Calculated properties

Calculations on VFe14Zn [Cmmm] with r2SCAN yield an on-site magnetic moment m_V of -1.86 μB and an on-site magnetic moment m_Zn of -0.08 μB.